Task: estimate the r2SCAN+rVV10 result for SiH2I2 on W(110) precovered with 0.5 ML O in threefold hollow sites, (2×1) cell (molecular adsorption, coverage 0.88 nm⁻²) (remark: at best metastable, as a reacted form is lower in r2SCAN+rVV10).
Answer: shortest I_ads–W_surf bond distance 3.14 angstrom, largest adsorption-induced change in I-Si bond length 0.046 angstrom and largest adsorption-induced change in Si-H bond length -0.003 angstrom